Simulation summary

Q: What does DFT-PBEsol give for the (010) facet of As2In5N2Sb in Cm (d_slab = 4.0 Å)?
A: The calculated band gap is 1.5 eV.

Task: estimate the DFT-PBEsol result for BiSTe in C2/m.
Answer: lattice constant a 14.81 Å, lattice constant b 4.266 Å, lattice constant c 5.636 Å, density 6.888 g/cm³, mean distance to the nearest neighbour 2.761 Å and β of the conventional cell 93.07 °